CoSi2, (113) surface, fluorite structure, unreconstructed, terrace ending in a whole Si-Co-Si layer, vicinal to (111), lowest-energy edge termination in PBEsol at midway chemical potentials, whose least coordinated atom is Si with 5 neighbours, with 1 more Si atom per period than the crystal and its terraces would have | r2SCAN+rVV10 on rescaled PBEsol geometries (remark: not checked against measurements) | surface formation energy (chemical potentials midway between the pure elements' limits): 2.33 J m-2
substitutional nitrogen impurity (N_O) in an amorphous oxide of In and Ga in the atomic ratio 2:1, at an O site originally bonded to In at 2.08 Å, In at 2.14 Å, In at 2.15 Å, In at 2.40 Å | HSE (remark: a learned potential made the glass; not checked against measurements, and a related check on crystals missed; the RPA puts such levels lower in energy; one site in one model) | transition level ε(+1/-1) measured down from the CBM: 0.90 eV
non-crystalline In–Ga–Zn oxide with [In]:[Ga]:[Zn] = 1:3:2, Zn atom (bonded to 4 O; 2.81 Å from the defect) at interstitial H (charge -1; as H on metal; nearest metals Zn at 1.9 Å, In at 1.9 Å, Ga at 2.6 Å, In at 2.8 Å and Zn at 2.8 Å) | r²SCAN (remark: such values missed their lab check; a learned potential made the glass; usually not the lowest form at this charge; includes a lasting rearrangement of the glass) | ⁶⁷Zn quadrupole coupling C_Q (eQV_zz/h): -22.7 MHz | asymmetry parameter of the nuclear quadrupole interaction: 0.84
interstitial O in amorphous InGaZnO4 of low density (5.53 g/cm³), at a site where it rests at charge 0 as a peroxide ion, with O bonded to Zn at 2.00 Å, Ga at 2.05 Å, In at 2.38 Å, and O bonded to Zn at 1.97 Å, Zn at 2.11 Å, Fermi level at the conduction band minimum, against ½O2 | HISS (remark: a learned potential made the glass; not checked against measurements, and a related check on crystals missed; one site in one model) | E$_{f}$ (q = 0): 0.90 eV
HfO$_{2}$ (amorphous, surface OH: 6.7 nm⁻²), band of the O-H stretch of OH bonded to two Hf (the 2nd highest in wavenumber of 3 such; 2 modes per cell), 1.2 nm² cell | r2SCAN+rVV10 (remark: such values missed their lab check in r2SCAN+rVV10; one small patch, and a learned potential made the glass) | intensity-weighted harmonic frequency ΣI_iω_i/ΣI_i: 3813 cm-1 | Morse-estimated fundamental ν$_{01}$: 3626 cm-1 | ω$_{harm}$ (D in place of H): 2776 cm-1
θ-CuAl$_{2}$ with Cl substituted on Al sites at the (101)[010] symmetric tilt grain boundary, one solute atom per 0.92 nm² | RPBE (remark: not checked against measurements; a lower structure of the clean boundary exists) | Rice-Wang strengthening energy per solute atom (positive = strengthening, negative = embrittling), solute left at its as-cleaved site: -1.31 eV
the Al vacancy on Al/Ru-terminated Os2Al3-type Ru2Al3(112), ideal cut, lowest-energy termination | GGA-PBEsol (remark: not checked against measurements; this ideal face wouldn't be stable in equilibrium; uses lower magnetic states in which it wasn't relaxed) | effective formation energy E$_{f}$,eff at T = 300 °C, referenced to the stoichiometric bulk: 1.15 eV
wurtzite AlN with Si on 6.25% of the cation sites and compensating vacancies on 2.08% of the cation sites, (0001) film at -2% biaxial strain, one quasi-random Al44Si3N48 cell | GGA-PBEsol (remark: the same calculation in r2SCAN+rVV10 missed its lab check) | ion-clamped dielectric constant perpendicular to c: 4.51 | high-frequency dielectric constant parallel to the c axis: 4.79
free-standing SnO$_{2}$(110) thin film (rutile, P42/mnm, 4 cation layers), 2×1 cell, with 1 NH3 taken up on each face per 43 Å² cell | r2SCAN+rVV10 (remark: not checked against measurements) | average bond length of surface NH$_{3}$ bonded to 1 metal atom: 2.23 Å | mean net Bader charge of NH$_{3}$ attached to 1 cation at the surface: 0.15 e | ⟨d$_{M}$–O⟩ for surface μ_2-O: 2.01 Å | average Bader charge of 2-fold coordinated surface O: -1.25 e | ⟨d$_{M}$–O⟩ for surface μ_3-O: 2.07 Å | average Bader charge of 3-fold coordinated surface O: -1.29 e
aqueous cleavage of the Si-N bond of Si(NHSiH3)2F-NHSiH3 (a cluster model of silicon nitride) by water (helped by NH4⁺), 3 further explicit waters, etchant at 1 mol/L, associative path | B3LYP-D4/C-PCM (remark: this method missed its lab check; ωB97M-V's Si-N barriers are far below those from measured etch rates) | Gibbs free energy rise ΔG (25 °C, between the two barrier-defining points of ωB97M-V): 82.7 kJ mol⁻¹
wurtzite GaN (P6$_{3}$mc), Cu replacing Ga, charge 0, spin 1, about Cs symmetry | DD-PBE0 on HSE06 geometries | integrated spin density summed over all Cu sites: 0.81 electrons | integrated spin density summed over all Ga sites: 0.02 electrons | integrated spin density summed over all N sites: 1.17 electrons
a stack of MoS2, WS2 and WS2 (bottom to top) in AbA BcB CbC stacking, sites lettered from the bottom, anions in capitals, strained to a common lattice | LDA (remark: not checked against measurements; the LDA lacks long-range dispersion) | interlayer binding energy E$_{b}$ per interface: 12.49 meV/Å^2